HfNiSi (P4/nmm, tetragonal) by HSE06 hybrid DFT => elastic constant C33 333.0 GPa, elastic constant C44 109.8 GPa, Poisson's ratio (Hill) 0.268, speed of sound (longitudinal, polycrystalline) 5.467 km s⁻¹, speed of sound (shear waves, polycrystal) 3.076 km s⁻¹, elastic Debye temperature θ_D 415.7 K
Au6Pd (P4/mmm) by DFT (PBEsol) => bulk elastic modulus 155 GPa
BrCs2N3 (P4/mbm, tetragonal) by DFT (PBEsol) => calculated min. direct gap 4.050 eV
As2Ga6P3Sb (Cm, monoclinic) by MACE-MPA-0 (machine-learned potential) (remark: without LO-TO splitting) => highest Γ-point phonon frequency 342 cm-1
Mg2Zn5O7 (R3m) by r2SCAN meta-GGA => hole conductivity effective mass (directional harmonic mean) 0.863 m0
Ba8OP4S (C2/m, monoclinic) by HSE06 hybrid DFT => calculated bandgap 1.70 eV
yttrium indate (YInO3) (Pnma, orthorhombic), biaxially strained by +1.6% in the (010) plane by DFT (PBEsol) => strain energy 4.565 meV per atom, average in-plane stress (tensile positive) 3.481 GPa
InGa2AlO6 (R-3) by PBEsol+D3(BJ) (remark: doubtful: it includes the strain energy of another functional's geometry) => heat of formation -2.10 eV per atom
AsF5ORb2 (I4mm, tetragonal), +1% (110) biaxial strain, out-of-plane dimension fixed by DFT (PBEsol) (remark: without LO-TO splitting) => highest Γ-point phonon frequency 843 cm-1
Al2As4Ga5Sb3 (R3m, rhombohedral), -1.5% (10-10) biaxial strain, out-of-plane dimension fixed by HISS => calculated bandgap 0.66 eV
Au2Cl2CsF4Rb (Cm, monoclinic) by HSE03 (remark: doubtful: it includes the strain energy of another functional's geometry) => mixing energy relative to CsAuClF2 and RbAuClF2 in the C2/m structure 1.249 meV per atom
Y4Co4Si3Ge (I4mm) by PET-OMat-S (machine-learned potential) => bulk elastic modulus 88 GPa